DFT results

Formula & Space group & Case & Theory & Vacuum work function [eV] & experimental value \\
\hline
ZrWMn(010) & Imma & - & r²SCAN & 4.35 & - \\
CsRbPdGe2(010) & P-1 & - & GGA-PBEsol & 1.62 & - \\
MoPt2-type VPt2(051) & - & - & r²SCAN & 4.93 & - \\
ε-Fe5Al8(100) & - & - & r²SCAN & 4.06 & - \\
Ti8O2N3 & C2/m & (221) surface & r²SCAN & 3.20 & - \\
VB2(001) & C2/m & - & r²SCAN & 6.52 & VB2 (P6/mmm): work function 3.88 eV \\
Pd5B2(111) & C2/c & - & r²SCAN & 4.48 & - \\
Ni2As(130) & Cmc21 & NM calculation & r²SCAN & 4.85 & - \\